Simulation summary

Calculations on Na3O4Sb in P4_122, tetragonal with GW (G0W0@r2SCAN) yield a computed band gap of 4.83 eV. With PET-OMat-S (machine-learned potential), we obtain for CdZn4S2Se3 in Imm2 a bulk modulus of 57 GPa. Calculations on the P_{S} defect (site 3 of 3) in AgCsS3Te in P2_1/c, monoclinic (1 in 12) with HSE06 (remark: doubtful: it includes the strain energy of another functional's geometry) yield a substitution energy of 1.86 eV. With N12, we obtain for the neutral Va_{In} defect (site 3 of 5) in ordered InP0.5As0.5 in Pmm2, orthorhombic (32-atom cell) (remark: doubtful) a net spin moment of the cell of 0.947 μB. Calculations on the AuCuIn4 (101) surface in P4/mmm, tetragonal (7.4 Å film) with r2SCAN (remark: doubtful) yield a density of states within about 0.2 eV of the Fermi level of 0.460 states/eV per atom. With SOGGA, we obtain for the (100) surface of Zr2Co2Sn in P4/mbm (10.6 Å film) a density of states within about 0.2 eV of the Fermi level of 0.742 states/eV per atom. With PET-OMat-S (machine-learned potential), we obtain for AgAl2Mn in P4/mmm, tetragonal a bulk modulus of 109 GPa. As measured, undoped GeS2 (amorphous) has an optical gap of 3.15 eV. With r2SCAN0, we obtain for Re substituting for Ge in GeS2 in I-42d (1 in 10) (remark: doubtful) a computed widest gap near the Fermi level of 2.636 eV. Calculations on PtTi3 in Pm-3n, cubic with r2SCAN+SOC yield a density of states within about 0.4 eV of the Fermi level of 1.162 states/eV per atom. Calculations on Fe5PtV2 in C222, orthorhombic with PBEsol (remark: doubtful) yield an energy of formation of -0.13 eV per atom. Calculations on CaO8P2Sn in C2/m, monoclinic with DD-r2SCANH yield a computed widest gap near the Fermi level of 7.766 eV and a computed gap between filled and empty levels of 7.766 eV. Calculations on Ca2O12Pd2SeTe in C2, monoclinic with PBEsol (remark: doubtful) yield a hole mass (harmonic mean over directions) of 6.089 m_e.